DFT results

Compound, Case, Functional, Remark, Mean energy of the Ce f level in the conduction band (above the valence band edge) [eV], Bottom of the Ce f level in the conduction band (above the valence band edge) [eV], Top of the Ce f level in the conduction band (above the valence band edge) [eV], Filling of the Ce f level in the conduction band [%], Share on Ce of the Ce f level in the conduction band [%]
cerium-doped Zn₂SnO₄ (P₄₁₂₂) with Ce substituting on 6.25% of Sn sites (7.7×10²⁰ cm⁻³), "periodic array of neutral dopants, at the undoped r2SCAN lattice, no spin-orbit coupling", LAK on r²SCAN geometries, not checked against measurements, 2.88, 2.66, 3.19, 0.0, 91